{"formula": "4H-SiC", "sg": "P63mc", "case": "Nb on Si's site, on the quasi-cubic site of Si, net spin 1 μB at charge 0 and 2 μB at charge -1", "xc": "HISS", "remark": "such barriers missed their lab check, and real ones can be far lower", "classical barrier for electron capture at charge state 0 (configuration-coordinate diagram) [eV]": 0.03, "Marcus-theory energy barrier to electron capture, initial charge 0 [eV]": 0.02}
{"formula": "ZnGaInO4", "sg": "P2/m, No. 10", "case": "interstitial Ga, ordered-cation model, N↑ − N↓ equivalent to 1 μB at q = +2 and 0 μB at q = +1, q = +1 not in its lowest-energy configuration but a metastable one", "xc": "HSE06", "remark": "one charge is never the lowest (negative U); the same atoms are lower as another defect; from an extrapolated curve; such barriers missed their lab check, and real ones can be far lower", "classical barrier for electron capture at charge state +2 (configuration-coordinate diagram) [eV]": 0.05, "Marcus-theory energy barrier to electron capture, initial charge +2 [eV]": 0.06, "Marcus hole-capture barrier, q = +1 [eV]": 1.32}
{"formula": "Si", "case": "Cl interstitial, μ_tot(q = +1) = 0 μB, μ_tot(q = 0) = 1 μB", "xc": "r2SCAN", "remark": "depends on the cell's size; from an extrapolated curve; such barriers missed their lab check, and real ones can be far lower", "classical barrier for electron capture at charge state +1 (configuration-coordinate diagram) [eV]": 0.01}
{"formula": "β-Si3N4", "case": "substitutional Ge impurity at the Si site adjacent to a N vacancy, 3-coordinate N site, mean N–Si bond length 1.73 Å, spin-only moments 0 μB (charge +1) and 1 μB (charge 0), charge +1 in a higher-lying local minimum", "xc": "HSE06", "remark": "from an extrapolated curve; such barriers missed their lab check, and real ones can be far lower", "classical barrier for electron capture at charge state +1 (configuration-coordinate diagram) [eV]": 1.14}
{"formula": "α-quartz SiO2", "sg": "P3221", "case": "Mg on Si's site next to interstitial H, net spin 0 μB at charge +1 and 1 μB at charge 0, in a metastable form at charge +1", "xc": "HSE06", "remark": "it has rearranged away from the named sites; a lower electronic state was found; one vibration describes it poorly; from an extrapolated curve; such barriers missed their lab check, and real ones can be far lower", "classical barrier for electron capture at charge state +1 (configuration-coordinate diagram) [eV]": 0.18}
{"formula": "monoclinic HfO2", "sg": "P21/c", "case": "Tc on Hf's site, net spin 3 μB at charge 0 and 2 μB at charge -1", "xc": "HSE06", "remark": "from an extrapolated curve; such barriers missed their lab check, and real ones can be far lower", "classical barrier for electron capture at charge state 0 (configuration-coordinate diagram) [eV]": 0.30}
{"formula": "α-Al2O3", "sg": "R-3c, No. 167", "case": "Al vacancy, μ_tot(q = +2) = 3 μB, μ_tot(q = +1) = 2 μB", "xc": "r2SCAN", "remark": "the same atoms are lower as another defect; the spin is unsure; such barriers missed their lab check, and real ones can be far lower", "hole capture barrier Eb (classical, CCD, initial charge state q = +1) [eV]": 0.16}
{"formula": "diamond-cubic Ge", "sg": "Fd-3m", "case": "Ni on Ge's site, net spin 1 μB at charge -1 and 2 μB at charge -2", "xc": "HISS", "remark": "the spin is unsure; from an extrapolated curve; such barriers missed their lab check, and real ones can be far lower", "hole capture barrier Eb (classical, CCD, initial charge state q = -2) [eV]": 0.49}
{"formula": "zinc-blende SiGe", "case": "Ge vacancy, ordered alloy, total magnetic moment 1 μB for q = -1 and 2 μB for q = -2", "xc": "HSE06", "remark": "the same atoms are lower as another defect; the spin is unsure; such barriers missed their lab check, and real ones can be far lower", "classical barrier for electron capture at charge state -1 (configuration-coordinate diagram) [eV]": 0.01, "Marcus-theory energy barrier to electron capture, initial charge -1 [eV]": 0.01, "Marcus hole-capture barrier, q = -2 [eV]": 0.58}
{"formula": "GaN", "case": "substitutional Si impurity at the N site, μ_tot(q = +4) = 1 μB, μ_tot(q = +3) = 0 μB, q = +4 in a metastable atomic configuration", "xc": "r2SCAN", "remark": "it has rearranged away from the named sites; one charge is never the lowest (negative U); the same atoms are lower as another defect; an unsure charge correction; from an extrapolated curve; such barriers missed their lab check, and real ones can be far lower", "classical barrier for electron capture at charge state +4 (configuration-coordinate diagram) [eV]": 1.32}
{"formula": "β-Ga2O3", "sg": "C2/m", "case": "Tc on Ga's site, on the Ga site with 6 O neighbours at a mean 2.00 Å, net spin 3 μB at charge +1 and 2 μB at charge 0", "xc": "r2SCAN", "remark": "from an extrapolated curve; such barriers missed their lab check, and real ones can be far lower", "classical barrier for electron capture at charge state +1 (configuration-coordinate diagram) [eV]": 0.12, "Marcus-theory energy barrier to electron capture, initial charge +1 [eV]": 0.13}